Calculated properties

HfNbSi in Ima2; DFT (PBEsol); density of states within about 0.2 eV of the Fermi level: 0.581 states/eV per atom; shear modulus (Hill average): 118.1 GPa; Young's modulus (Hill average): 288.9 GPa; Drude plasma energy (mean over directions): 3.794 eV; resistivity times mean free path, ρλ (mean over directions): 14.10 10⁻¹⁶ Ω m²; Poisson's ratio (Hill average): 0.223
AlB2-type VB2 in P6/mmm, No. 191; DFT (PBEsol); density of states within about 0.2 eV of the Fermi level: 0.396 states/eV per atom; mean Fermi velocity: 5.005 10⁵ m/s
Co3GeAl2 in P4/mmm; hybrid DFT (HSE06); density of states within about 0.2 eV of the Fermi level: 0.264 states/eV per atom; spin polarisation near the Fermi level: 1.95 %; largest spin moment on one atom: 0.975 μB
intermetallic CaZnAl4 in F-43m, No. 216, lattice fixed to that of CaMgAl4; DFT (r2SCAN); density of states within about 0.2 eV of the Fermi level: 0.429 states/eV per atom; Drude plasma energy (mean over directions): 6.196 eV; resistivity times mean free path, ρλ (mean over directions): 11.64 10⁻¹⁶ Ω m²